r2SCAN run on Ti₄Li₂N₅ in P-3m1, #164 finished: rigidity modulus = 51 GPa, E-modulus = 127 GPa
r2SCAN run on Pb₂Sc₃N₂ in R-3m, #166 finished: net spin moment = 0.1 μB/atom
r2SCAN run on Fe5Pd3 in P-1 finished: net spin moment = 2.0 μB/atom
RPBE run on Pd₁₂Ti in Im-3, #204 (remark: +1.67 eV and +1.87 eV on other faces) finished: E_ads(O) − E_ads(CO) (RPBE) = 2.23 eV